Computed values

We ran one-shot HSE06 on r2SCAN+rVV10 orbitals and geometries on an isolated slab with 6 metal-atom layers built from bulk ferroelectric Pca21 ZrO₂ in the (001) orientation (polar axis: c, cell: 1×2 (53 Å²), adsorbates per cell: 2 OH⁻ on the positive face and 2 H⁺ on the negative, doping per cell: 1 Hf_Zr, dopant position: outermost cation layer of the positive face) (remark: the same calculation in r2SCAN+rVV10 missed its lab check) and found that its segregation energy from the film's middle (negative if favorable) is 0.003 eV per Hf.